r2SCAN gives cubic YAgZnAl (F-43m) a calculated band gap Eg of 0.00 eV.

HSE06 predicts that rhombohedral RbLaCo2Cl8 (R-3) has a calculated band gap Eg of 4.37 eV.

HSE06 predicts that monoclinic Ag2NiBr6 (P2_1/c) has a calculated band gap Eg of 0.32 eV.

HSE06 predicts that triclinic C14H11NO2S (P-1) has a calculated band gap Eg of 4.59 eV.